Calculated properties

HfVB₄ [P6/mmm] by Eliashberg theory (on r2SCAN's linear response, with PBEsol's spin-orbit correction) => product of λ and the phonons' mean square energy in r2SCAN, with any correction for spin-orbit coupling 974 meV², logarithmic mean energy of the phonons that couple in r2SCAN, with any correction for spin-orbit coupling 39.8 meV
trititanium aluminide [P6₃/mmc] by r2SCAN => product of λ and the phonons' mean square energy in r2SCAN, with any correction for spin-orbit coupling 144 meV², logarithmic mean energy of the phonons that couple 22.8 meV
Hf₂AsTe₂ [R3̄m] by Eliashberg theory (on r2SCAN's linear response, with PBEsol's spin-orbit correction) => product of λ and the phonons' mean square energy in r2SCAN, with any correction for spin-orbit coupling 77 meV², logarithmic mean energy of the phonons that couple in r2SCAN, with any correction for spin-orbit coupling 11.5 meV
Sc₂RuIn [P4/mmm] by r2SCAN => product of λ and the phonons' mean square energy in r2SCAN, with any correction for spin-orbit coupling 83 meV², logarithmic mean energy of the phonons that couple in r2SCAN, with any correction for spin-orbit coupling 15.9 meV
Sc₃As₂Se [Immm] by r2SCAN => product of λ and the phonons' mean square energy in r2SCAN, with any correction for spin-orbit coupling 128 meV², logarithmic mean energy of the phonons that couple 23.2 meV
Er5BS4 [I4/m] by r2SCAN => product of λ and the phonons' mean square energy in r2SCAN, with any correction for spin-orbit coupling 235 meV², logarithmic mean energy of the phonons that couple in r2SCAN, with any correction for spin-orbit coupling 18.6 meV
TaPt₂ [Immm] by Eliashberg theory (on r2SCAN's linear response, with PBEsol's spin-orbit correction) => product of λ and the phonons' mean square energy in r2SCAN, with any correction for spin-orbit coupling 99 meV², logarithmic mean energy of the phonons that couple 12.9 meV
CsCl-type ruthenium monosilicide [Pm3̄m] by r2SCAN => product of λ and the phonons' mean square energy in r2SCAN, with any correction for spin-orbit coupling 104 meV², logarithmic mean energy of the phonons that couple 19.2 meV
Sc₃Cu₄Si₄ [Immm] by r2SCAN => product of λ and the phonons' mean square energy in r2SCAN, with any correction for spin-orbit coupling 110 meV², logarithmic mean energy of the phonons that couple in r2SCAN, with any correction for spin-orbit coupling 22.9 meV, depairing current density without defects 0.00 MA/cm²
211 MAX phase Zr₂AlC by r2SCAN => product of λ and the phonons' mean square energy in r2SCAN, with any correction for spin-orbit coupling 238 meV², logarithmic mean energy of the phonons that couple in r2SCAN, with any correction for spin-orbit coupling 18.9 meV
MgZr₄C₃ [R3̄m] by r2SCAN => product of λ and the phonons' mean square energy in r2SCAN, with any correction for spin-orbit coupling 359 meV², logarithmic mean energy of the phonons that couple in r2SCAN, with any correction for spin-orbit coupling 31.8 meV
SrLa₃Te₄ [Cmmm] by Eliashberg theory (on r2SCAN's linear response, with PBEsol's spin-orbit correction) => product of λ and the phonons' mean square energy in r2SCAN, with any correction for spin-orbit coupling 40 meV², logarithmic mean energy of the phonons that couple in r2SCAN, with any correction for spin-orbit coupling 8.9 meV